Compound & Symmetry & Theory & Remark & Energy of mixing from MoTe2 and WTe2 in the P21/m structure [meV/atom] \\
\hline
MoWTe$_{4}$ & Pmn2$_{1}$, No. 31 & rev-vdW-DF2 & doubtful: it includes the strain energy of another functional's geometry & 0.308 \\
Mo$_{3}$WTe$_{8}$ & Pm, No. 6 & rev-vdW-DF2 & doubtful: it includes the strain energy of another functional's geometry & 0.171 \\